| crystal | symmetry | system | theory | remark | substitution energy [eV] |
|---|---|---|---|---|---|
| Nb$_{2}$PbSrO$_{6}$ | Fm-3m | substitutional Tl on the Pb site (Tl$_\text{Pb}$), 1 in 4 | DFT-LDA | doubtful: it includes the strain energy of another functional's geometry | -0.98 |
| Ni$_{9}$Pt$_{2}$Mn | P2/m | substitutional Co on the Pt site (Co$_\text{Pt}$), 1 in 4 | GGA-PBEsol | - | 0.34 |
| 4H-SiC | P63mc | Al substituting for Si (site 2 of 2), 1 in 16 | GGA-PBEsol | - | 1.79 |
| TiTa$_{2}$C$_{3}$ | P-3m1 | substitutional N on the C site (N$_\text{C}$) (next to 3 Ta and 3 Ti), 1 in 12 | GGA-PBE | - | -1.14 |
| TaAs | I41md | P substituting for As, 1 in 18 | MACE-MPA-0+D3(BJ) (machine-learned potential) | - | -0.78 |
| GeSi5 | I-4m2 | B substituting for Si (site 1 of 3), 1 in 25 | GGA-PBE | doubtful: it includes the strain energy of another functional's geometry | 0.92 |
| Ba2ZnTeO6 | I4/mmm | Y substituting for Ba, 1 in 6 | PET-OMat-S (machine-learned potential) | - | -0.86 |
| InBNSb | P3m1 | Be substituting for B, 1 in 9 | GGA-PBEsol | doubtful | -0.70 |
| Cs3AlF6 | Fm-3m | O substituting for F, 1 in 24 | SevenNet-0 (machine-learned potential) | - | 3.95 |
| ordered Ge$_{0.75}$Si$_{0.25}$ | P-4m2 | substitutional In on the Si site (In$_\text{Si}$), 1 in 16 | r²SCAN | doubtful | 0.65 |
| Al2PAs | P3m1 | In substituting for Al (next to 3 As and 1 P), 1 in 18 | PET-OMat-S (machine-learned potential) | - | 0.80 |
| ordered Sn$_{0.125}$Ge$_{0.875}$ | P3m1 | substitutional Al on the Sn site (Al$_\text{Sn}$), 1 in 4 | GGA-PBEsol | - | -0.07 |
| InGaS2 | Pmn21 | P substituting for S (next to 2 Ga and 1 In), 1 in 16 | GGA-PBEsol | - | 1.92 |
| CuPt-ordered Ga$_{0.5}$Al$_{0.5}$As | R3m | substitutional In on the Al site (In$_\text{Al}$), 1 in 7 | r²SCAN | doubtful: it includes the strain energy of another functional's geometry | 0.57 |
| 1T-TaSe2 | P-3m1 | In substituting for Ta, under -3% of biaxial strain in the (0001) plane, 1 in 9 | r²SCAN | doubtful: it includes the strain energy of another functional's geometry | 3.20 |
| ZrHf$_{2}$S$_{5}$Se | P3m1 | substitutional I on the Se site (I$_\text{Se}$), 1 in 4 | r2SCAN+D3(BJ) | - | 0.61 |
| MoNbTe4 | P-6m2 | W substituting for Mo, 1 in 4 | PET-MAD-S 1.6 (machine-learned potential) | doubtful: it includes the strain energy of another functional's geometry | 0.71 |
| tetragonal strontium disilicide | - | substitutional Ca on the Sr site (Ca$_\text{Sr}$), 1 in 10 | r²SCAN | - | 0.10 |
| GePtS$_{2}$Se$_{2}$ | - | substitutional Sb on the Se site (Sb$_\text{Se}$) in a sheet, 1 in 12 | GGA-PBE | doubtful: it includes the strain energy of another functional's geometry | 1.24 |
| La6In2CO | P4/mmm | Cl substituting for O, 1 in 4 | SevenNet-l3i5 (machine-learned potential) | - | 2.50 |
| zinc-blende indium arsenide | F-43m | substitutional P on the As site (P$_\text{As}$), 1 in 16 | GGA-PBE | - | 0.05 |
| Sc$_{3}$YB$_{8}$ | P6/mmm | substitutional N on the B site (N$_\text{B}$) (site 1 of 2), 1 in 16 | DFT-LDA | doubtful: it includes the strain energy of another functional's geometry | -0.27 |
| ZrSiC$_{2}$ | P3m1 | substitutional As on the C site (As$_\text{C}$) (site 6 of 6), 1 in 18 | GGA-PBEsol | - | -0.61 |
| ordered Nb$_{3}$Al$_{0.5}$Ga$_{0.5}$ | Pm-3 | substitutional Zn on the Ga site (Zn$_\text{Ga}$), 1 in 4 | GGA-PBEsol | - | 0.91 |
| GeBi$_{2}$Se$_{4}$ | R3m | substitutional Li on the Ge site (Li$_\text{Ge}$), 1 in 4 | PET-OMat-S (machine-learned potential) | doubtful: it includes the strain energy of another functional's geometry | -1.28 |
| ZnCuO$_{2}$ | P3m1 | substitutional P on the O site (P$_\text{O}$) (next to 3 Cu and 1 Zn), 1 in 18 | SevenNet-0 (machine-learned potential) | - | 1.64 |
| LuNiBi | I-4m2 | Te substituting for Bi, under -1% of biaxial strain in the (001) plane, 1 in 8 | PET-OMAD-S (machine-learned potential) | - | -0.51 |
| Mo2SSeTe2 | P3m1 | Bi substituting for Te (site 1 of 2), 1 in 8 | PBE+D3(BJ) | - | 1.08 |
| bismuth oxysulfide | I4/mmm | substitutional N on the O site (N$_\text{O}$), 1 in 10 | SCAN | doubtful: it includes the strain energy of another functional's geometry | 4.21 |
| arsenic telluride | C2/m | substitutional Ge on the As site (Ge$_\text{As}$) (next to 6 Te), 1 in 12 | DFT-LDA | doubtful: it includes the strain energy of another functional's geometry | 0.01 |
| O3-type sodium chromium disulfide | R-3m | substitutional I on the S site (I$_\text{S}$), 1 in 14 | GGA-PBEsol | - | 1.72 |
| BiSb$_{3}$ | R3m | substitutional Ga on the Sb site (Ga$_\text{Sb}$) (next to 6 Sb), 1 in 21 | GGA-PBE | doubtful: it includes the strain energy of another functional's geometry | 0.25 |